Calculated properties

r2SCAN+U shifted to the HSE06 gap gives Cs2CrCl5·4H2O (C2/c) a lowest photon energy with direct absorption coefficient α_dir ≥ 10 μm⁻¹ of 6.04 eV. HSE06+SOC gives LuAl3C3 (P6_3/mmc) an intrinsic S at T = 300 K (DOS scattering model) of 353 μV/K. r2SCAN predicts that MnAu2Zn2 (C2/m) has a magnitude of the Au quadrupole coupling constant of 93.5 MHz and a max. NQR freq. (Au) of 50.8 MHz. HSE06+SOC predicts that electrons in Nb4AlC3 (P63/mmc) has a maximum PF/τ at 300 K of 5.0 ×10¹⁰ W/(m K² s), a maximum PF/τ at 600 K of 18 ×10¹⁰ W/(m K² s) and a maximum PF/τ at 900 K of 33 ×10¹⁰ W/(m K² s).